DFT results

* neutral N atom interacting with a neutral Fe atom in vacuum, lowest electronic state found, head-on collision, by centre-of-mass energy: scalar-relativistic CCSD(T) (remark: not checked against measurements) classical turning point at 1 eV 1.249 angstrom, classical turning point at 3 eV 1.183 angstrom, classical turning point at 10 eV 1.057 angstrom, classical turning point at 30 eV 0.895 angstrom, classical turning point at 100 eV 0.702 angstrom, classical turning point at 300 eV 0.537 angstrom
* neutral Cr atom interacting with a neutral Ga atom in vacuum, lowest electronic state found, head-on collision, by centre-of-mass energy: scalar-relativistic Hartree-Fock (remark: not checked against measurements) classical turning point at 1 eV 2.151 angstrom, classical turning point at 3 eV 1.905 angstrom, classical turning point at 10 eV 1.583 angstrom, classical turning point at 30 eV 1.292 angstrom, classical turning point at 100 eV 1.005 angstrom, classical turning point at 300 eV 0.752 angstrom
* an isolated pair of neutral Lu and Tl atoms, lowest electronic state found, head-on collision, by centre-of-mass energy: scalar-relativistic PBE0 (remark: not checked against measurements; lacks spin-orbit coupling, which matters here) classical turning point at 1 eV 2.241 angstrom, classical turning point at 3 eV 2.097 angstrom, classical turning point at 10 eV 1.848 angstrom, classical turning point at 30 eV 1.573 angstrom, classical turning point at 100 eV 1.268 angstrom
* free pair of neutral tin atoms, lowest electronic state found, head-on collision, by centre-of-mass energy: scalar-relativistic r2SCAN (remark: not checked against measurements) classical turning point at 1 eV 2.056 angstrom, classical turning point at 3 eV 1.951 angstrom, classical turning point at 10 eV 1.745 angstrom, classical turning point at 30 eV 1.507 angstrom, classical turning point at 100 eV 1.233 angstrom, classical turning point at 300 eV 0.991 angstrom